DFT results

| crystal | symmetry | case | functional | result |
|---|---|---|---|---|
| Sn2SeTe | - | sheet | GGA-PBEsol | lattice constant a 4.350 Å; lattice constant b 4.422 Å; mean distance to the nearest neighbour 2.794 Å; height between the outermost atoms 2.928 Å |
| LaScAl2O6 | Imm2, #44 | +1.6% equibiaxial strain in (001) | r²SCAN | lattice constant a 5.385 Å; lattice constant b 7.533 Å; lattice constant c 5.178 Å; density 5.278 g/cm³; mean distance to the nearest neighbour 1.975 Å; shortest distance from Sc to its first shell of neighbours 2.135 Å |
| Ta4IrAu3Al4 | Amm2, #38 | at 10 GPa | r²SCAN | lattice constant a 8.013 Å; lattice constant b 5.219 Å; lattice constant c 8.886 Å; density 14.43 g/cm³; mean distance to the nearest neighbour 2.612 Å; mean distance from the Au site to its first shell of neighbours 2.720 Å |
| Sc5InN6 | P4/mmm, #123 | - | r²SCAN | lattice constant a 3.205 Å; lattice constant c 13.65 Å; density 5.016 g/cm³; mean distance to the nearest neighbour 2.244 Å |